Calculations on monoclinic silicon tetrahydride (SiH4) in No. 15 with HSE06+D3 (remark: doubtful: two programs disagree under rev-vdW-DF2) yield a V/N of 13.6 Å3/atom.